Calculated properties

When RhPt (R-3m, No. 166) (+2.4% [1-100]/[11-20] shear strain) is calculated with PET-OMAD-S (machine-learned potential), the lowest zone-center optical phonon frequency (negative if imaginary) is 124.7 cm⁻¹. We ran GGA-PBE on Ca2ZrTiO6 (I4/m, No. 87) and found that its lowest zone-center optical phonon frequency (negative if imaginary) is -141.2 cm⁻¹. We ran PET-OMat-S (machine-learned potential) on PtPdMn4 (R-3m, No. 166) (remark: not the ground state) and found that its lowest zone-center optical phonon frequency (negative if imaginary) is -92.59 cm⁻¹. We ran GGA-PBEsol on LiBiO3 (R3c) (on the lattice of LiNbO3) and found that its lowest zone-center optical phonon frequency (negative if imaginary) is 159.2 cm⁻¹. We ran PET-OMat-S (machine-learned potential) on Pb2CGe (R3m, No. 160) and found that its lowest zone-center optical phonon frequency (negative if imaginary) is 16.35 cm⁻¹. When cubic BaZrO3 (Pm-3m) (started as Amm2) is calculated with GGA-PBEsol, the lowest zone-center optical phonon frequency (negative if imaginary) is 88.59 cm⁻¹, the average high-frequency dielectric constant is 4.934, the orientationally averaged refractive index in the long-wavelength limit is 2.221 and the optical birefringence (extraordinary minus ordinary) is 0.000. When it is measured, the electronic permittivity is 4. We ran GGA-PBE on tetragonal CsAuBr3 perovskite (I4/mmm, No. 139) and found that its lowest zone-center optical phonon frequency (negative if imaginary) is 24.34 cm⁻¹. We ran PET-OMat-S (machine-learned potential) on sodium lutetium sulfide (NaLuS2) (R-3m, No. 166) and found that its lowest zone-center optical phonon frequency (negative if imaginary) is 113.5 cm⁻¹. When RbBe2BO3F2 (R32, No. 155) is calculated with GGA-PBE, the lowest zone-center optical phonon frequency (negative if imaginary) is 72.46 cm⁻¹, the average high-frequency dielectric constant is 2.187, the orientationally averaged refractive index in the long-wavelength limit is 1.479 and the optical birefringence (extraordinary minus ordinary) is -0.081. When it is measured, the size of the birefringence is 0.073 (at 694.3 nm). When La2CrO4 (I4/mmm, No. 139) is calculated with SevenNet-l3i5 (machine-learned potential), the lowest zone-center optical phonon frequency (negative if imaginary) is -101.6 cm⁻¹. We ran SevenNet-0 (machine-learned potential) on palladium silicide (Pd2Si) (P6_3/mmc, No. 194) and found that its lowest zone-center optical phonon frequency (negative if imaginary) is -86.24 cm⁻¹. When GeSi5 (Imm2) (+1% uniaxial strain along [001]) is calculated with Tersoff (force field), the lowest zone-center optical phonon frequency (negative if imaginary) is 169.6 cm⁻¹. We ran GGA-PBE on HfCo2 (Fd-3m, No. 227) and found that its lowest zone-center optical phonon frequency (negative if imaginary) is 102.2 cm⁻¹. When rubidium tetrachloropalladate (Rb2PdCl4) (P4/mmm, No. 123) is calculated with r2SCAN meta-GGA, the lowest zone-center optical phonon frequency (negative if imaginary) is 70.02 cm⁻¹. We ran AM05 on collapsed tetragonal LaFe2As2 (I4/mmm) and found that its lowest zone-center optical phonon frequency (negative if imaginary) is 127.4 cm⁻¹. When Fe4Pt (I4/mmm, No. 139) is calculated with MACE-MPA-0 (machine-learned potential), the lowest zone-center optical phonon frequency (negative if imaginary) is 108.8 cm⁻¹. When YPaO4 (I4_1/amd, No. 141) ((001) in-plane biaxial strain of +4.5%) is calculated with GGA-PBEsol, the lowest zone-center optical phonon frequency (negative if imaginary) is 112.8 cm⁻¹, the average high-frequency dielectric constant is 5.552, the orientationally averaged refractive index in the long-wavelength limit is 2.356 and the optical birefringence (extraordinary minus ordinary) is -0.006. When LaYTi2Se6 (Fm-3m) is calculated with SevenNet-0 (machine-learned potential), the lowest zone-center optical phonon frequency (negative if imaginary) is -107.0 cm⁻¹. When ZrNbCN (P4/mmm, No. 123) is calculated with r2SCAN meta-GGA, the lowest zone-center optical phonon frequency (negative if imaginary) is 197.0 cm⁻¹. When ordered Mg0.5Zn0.5O (R3m, No. 160) ((0001) in-plane biaxial strain of -1.6%) is calculated with GGA-PBE, the lowest zone-center optical phonon frequency (negative if imaginary) is 112.7 cm⁻¹ and the average high-frequency dielectric constant is 3.785. We ran MACE-MPA-0 (machine-learned potential) on Mn2Cu3Ni3 (P-4m2) and found that its lowest zone-center optical phonon frequency (negative if imaginary) is 125.7 cm⁻¹. We ran GFN1-xTB (tight binding) on Co3IrSi4 (R3) and found that its lowest zone-center optical phonon frequency (negative if imaginary) is 123.4 cm⁻¹. We ran GGA-PBE on RbNaF2 (R-3m) and found that its lowest zone-center optical phonon frequency (negative if imaginary) is 95.23 cm⁻¹, its average high-frequency dielectric constant is 2.030, its orientationally averaged refractive index in the long-wavelength limit is 1.425 and its optical birefringence (extraordinary minus ordinary) is -0.002. When Au5HCl4 (I4/mmm, No. 139) (in the unit cell of Au5HBr4) is calculated with r²SCAN+D3(BJ), the lowest zone-center optical phonon frequency (negative if imaginary) is -495.5 cm⁻¹.